Computed values

- 4H-SiC, vacancy–aluminum defect pair (Vac_Si–Al_Si), at the h site of Si and the k site of Si, spin moment 2 μB in charge state -1 and 3 μB in charge state -2: HSE (remark: the same atoms are lower as another defect; the spin is unsure; may be a broken-symmetry spin state; the pair isn't bound at some charges; such energies were too low in their lab check) vertical emission energy for radiative electron capture at charge state -1 1.21 eV, vertical photoionization energy for electron emission from charge state -2 1.68 eV, vertical photoluminescence energy for hole capture at charge -2 1.46 eV, E_opt (vertical), hole photoionization to the valence band from charge -1 1.93 eV
- MgO, rhenium-for-magnesium substitution (Re_Mg), total magnetic moment 1 μB for q = +4 and 2 μB for q = +3: r²SCAN (remark: an unsure charge correction; one charge would lose its carrier to a band; such energies were too low in their lab check) vertical emission energy for radiative electron capture at charge state +4 4.92 eV, E_opt (vertical), hole photoionization to the valence band from charge +4 0.77 eV
- monoclinic HfO2 (space group P21/c), tantalum–nitrogen defect pair (Ta_Hf–N_O), 3-fold Hf-coordinated O site, mean distance 2.08 Å, total magnetic moment 1 μB for q = +3 and 0 μB for q = +2, metastable configuration for q = +2: HSE (remark: one charge is never the lowest (negative U); the pair isn't bound at some charges; such energies were too low in their lab check) vertical emission energy for radiative electron capture at charge state +3 2.65 eV, vertical photoionization energy for electron emission from charge state +2 5.25 eV